Calculated properties

Task: estimate the HSE06 hybrid DFT result for Ta migration by the interstitial mechanism in BAs (F-43m) (zinc-blende, charge +1).
Answer: 3D migration energy barrier E$_{m}$ 3.17 eV

Task: estimate the HSE06 hybrid DFT result for copper diffusing interstitially in ordered zinc blende Si$_{0.5}$Ge$_{0.5}$ (q = 0, unpaired electrons: 1) (remark: At the lowest form or the saddle a carrier is only weakly bound, and spreads over much of the supercell; The lowest form's or the saddle's largest moves, in the smaller cell and then in HSE06, add up to over 0.8 Å, so HSE06's value is less sure).
Answer: energy barrier for migration in three dimensions 0.38 eV

Task: estimate the RPA+ on HSE06's orbitals result for Ni migration by the interstitial mechanism in Ga2O3 (β-phase, charge +1, unpaired electrons: 1) (remark: this method missed its lab check).
Answer: [0 1 0] migration barrier 0.08 eV

Task: estimate the r2SCAN meta-GGA result for chromium diffusing interstitially in ordered zinc blende In$_{0.5}$Ga$_{0.5}$As (P-4m2) (q = +1, unpaired electrons: 5).
Answer: migration energy for two-dimensional diffusion in the (0 0 1) plane 0.38 eV and upper limit on E$_{mig}$ for 3D diffusion 0.51 eV

Q: What does r2SCAN meta-GGA give for carbon diffusing interstitially in α-quartz GeO$_{2}$ (P3$_{1}$21) (q = 0)?
A: The [0 0 1] migration barrier is 2.72 eV and the upper limit on E$_{mig}$ for 3D diffusion is 2.89 eV.

Task: estimate the r2SCAN meta-GGA result for phosphorus diffusing interstitially in rhombohedral YOF (R-3m) (q = -1).
Answer: 3D migration energy barrier E$_{m}$ 1.10 eV

Q: What does r2SCAN meta-GGA give for indium diffusing interstitially in GaSb (q = +1)?
A: The energy barrier for migration in three dimensions is 1.41 eV.

Task: estimate the HSE06 hybrid DFT result for Ga migration by the interstitial mechanism in Si2N2O (Cmc21) (orthorhombic, charge +1).
Answer: [0 0 1] migration barrier 0.60 eV

Q: What does HSE06 hybrid DFT give for Al migration by the interstitial mechanism in GaP (F-43m) (zinc-blende, charge +1)?
A: The 3D migration energy barrier E$_{m}$ is 1.32 eV.

Task: estimate the HSE06 hybrid DFT result for chlorine diffusing interstitially in rhombohedral LiTaO$_{3}$ (q = +1) (remark: this method missed its lab check).
Answer: energy barrier for migration in three dimensions 0.96 eV

Q: What does HSE06 hybrid DFT give for diffusion of oxygen-site carbon via oxygen vacancies in α-quartz SiO$_{2}$ (q = -2) (remark: The r2SCAN search in the smaller supercell gave a path whose top lies 0.4 eV above this path's highest saddle in that same cell; In r2SCAN a form with the empty site further from the guest, or the host further rearranged, lies up to 0.8 eV below the lowest compact form; The r2SCAN search in 72 sites also met a path whose top is at only about 4.2 eV; The lowest form's or the saddle's largest moves, in the smaller cell and then in HSE06, add up to over 0.8 Å, so HSE06's value is less sure; In earlier runs, with structures that HSE06 relaxed itself, its barrier was 4.41 eV, so r2SCAN's may not suit this or the later methods; this method missed its lab check)?
A: The [0 0 1] migration barrier is 4.52 eV.

Task: estimate the RPA+ on r2SCAN's orbitals result for diffusion of carbon-site nitrogen via carbon vacancies in 4H-SiC (q = -1) (remark: this method missed its lab check).
Answer: barrier height for (0 0 1) in-plane migration 3.86 eV

Q: What does HSE06 hybrid DFT give for fluorine diffusing interstitially in monoclinic HfO$_{2}$ (q = -1) (remark: this method missed its lab check)?
A: The barrier height for (1 0 0) in-plane migration is 1.48 eV.

Task: estimate the RPA+ on r2SCAN's orbitals result for tantalum diffusing interstitially in AlAs (q = +2, unpaired electrons: 3) (remark: If the spin changes on the way, to 1 unpaired electrons, the barrier in r2SCAN could be as low as 2.27 eV; If the spin changes on the way, to 1 unpaired electrons, the barrier in HSE06 could be as low as 2.34 eV).
Answer: energy barrier for migration in three dimensions 2.56 eV

Q: What does RPA+ on r2SCAN's orbitals give for sulfur diffusing interstitially in zinc blende BN (q = 0) (remark: this method missed its lab check)?
A: The energy barrier for migration in three dimensions is 4.74 eV.

Task: estimate the RPA+ on HSE06's orbitals result for As migration by the interstitial mechanism in Ge (diamond-cubic, charge +1) (remark: The program warned of gap_may_close).
Answer: energy barrier for migration in three dimensions 0.19 eV

Task: estimate the RPA+ on HSE06's orbitals result for silicon diffusing interstitially in hexagonal La$_{2}$O$_{3}$ (q = 0) (remark: r2SCAN's value in the smaller cell, where this and the later corrections are taken, differs from the larger cell's by 0.21 eV; this method missed its lab check).
Answer: barrier height for (0 0 1) in-plane migration 1.03 eV

Task: estimate the r2SCAN meta-GGA result for diffusion of zinc-site beryllium via zinc vacancies in ZnO (q = -2).
Answer: 3D migration energy barrier E$_{m}$ 1.64 eV and energy at the top of the highest solute-atom jump 1.64 eV

Q: What does r2SCAN on a learned potential's paths give for Al migration by the vacancy mechanism in Ru2Al3 (I4/mmm) (path: the easiest)?
A: The migration energy ΔE$_{m}$ is 0.92 eV.

Task: estimate the RPA+ on r2SCAN's orbitals result for iron diffusing interstitially in orthorhombic YF$_{3}$ (q = +3, unpaired electrons: 5) (remark: this method missed its lab check).
Answer: [0 1 0] migration barrier 1.87 eV

Task: estimate the r2SCAN on a learned potential's paths result for Cd migration by the vacancy mechanism in CdO (Fm-3m) (charge: 2, path: the easiest).
Answer: migration energy ΔE$_{m}$ 1.14 eV

Task: estimate the r2SCAN meta-GGA result for W migration by the vacancy mechanism in TiSi2 (Fddd) (C54, on Ti's site, paired with a vacancy of Ti) (remark: In r2SCAN the search met a form with two or more host atoms on other elements' sites, 1.3 eV under the path's top).
Answer: 3D migration energy barrier E$_{m}$ 5.17 eV and energy at the top of the highest solute-atom jump 5.08 eV

Task: estimate the r2SCAN meta-GGA result for sodium diffusing interstitially in MgO (q = +1).
Answer: 3D migration energy barrier E$_{m}$ 0.34 eV

Task: estimate the r2SCAN meta-GGA result for Zr migration by the interstitial mechanism in ZnSe (F-43m) (zinc-blende, charge +2, unpaired electrons: 2) (remark: The search reached its limit of time before it had tried every likely hop, so a lower path is likelier than usual; If the spin changes on the way, to 0 unpaired electrons, the barrier in r2SCAN could be as low as 0.74 eV; If the spin changes on the way, to 0 unpaired electrons, the barrier in HSE06 could be as low as 0.90 eV).
Answer: 3D migration energy barrier E$_{m}$ 1.31 eV

Task: estimate the HSE06 hybrid DFT result for Hf migration by the vacancy mechanism in TiO2 (anatase, on Ti's site, paired with a vacancy of Ti, charge -4) (remark: The r2SCAN search in 216 sites also met a path whose top is at only about 2.3 eV; this method missed its lab check).
Answer: barrier height for (1 0 -1) in-plane migration 2.83 eV

Q: What does HSE06 on a learned potential's paths give for tellurium diffusing interstitially in tetragonal ZnIn$_{2}$Te$_{4}$ (I-4) (path: the easiest)?
A: The migration energy ΔE$_{m}$ is 0.52 eV.

Q: What does r2SCAN meta-GGA give for Pd migration by the interstitial mechanism in GaN (wurtzite, charge +2, unpaired electrons: 2) (remark: If the spin changes on the way, to 0 unpaired electrons, the barrier in r2SCAN could be as low as 0.41 eV; If the spin changes on the way, to 0 unpaired electrons, the barrier in HSE06 could be as low as 0.44 eV; this method missed its lab check)?
A: The barrier height for (0 0 1) in-plane migration is 0.62 eV.

Q: What does RPA+ on r2SCAN's orbitals give for potassium diffusing interstitially in bixbyite Y$_{2}$O$_{3}$ (q = +1) (remark: this method missed its lab check)?
A: The energy barrier for migration in three dimensions is 1.67 eV.

Q: What does r2SCAN on a learned potential's paths give for Ba migration by the vacancy mechanism in Ba3In2O6 (I4/mmm) (charge: 2, path: the easiest)?
A: The migration energy ΔE$_{m}$ is 1.26 eV.

Task: estimate the r2SCAN meta-GGA result for hydrogen diffusing interstitially in rhombohedral LaAlO$_{3}$ (R-3c) (q = -1).
Answer: migration energy for two-dimensional diffusion in the (0 0 1) plane 1.12 eV and upper limit on E$_{mig}$ for 3D diffusion 1.16 eV

Q: What does RPA+ on r2SCAN's orbitals give for hydrogen diffusing interstitially in monoclinic ZrO$_{2}$ (q = -1) (remark: this method missed its lab check)?
A: The barrier height for (1 0 0) in-plane migration is 1.52 eV.

Task: estimate the HSE06 on a learned potential's paths result for Ba migration by the interstitial mechanism in rock-salt BaSe (Fm-3m) (charge: 2, path: the easiest).
Answer: migration energy ΔE$_{m}$ 0.88 eV